Simulation summary

ωB97M-V/SMD//B3LYP-D4 with no outer waters gives the aqueous [Cu(C5H5N)(H2O)4]²⁺ ion (square pyramidal, doublet, ligand bound by 1 ring N; ligand, in any protonation state: pyridine) a Wiberg bond index between Cu and the ring N of the ligand of 0.28, a lowest Cu–H2O bond order (Wiberg) of 0.07 and a highest Wiberg bond index (WBI) between Cu and a coordinated water molecule of 0.18.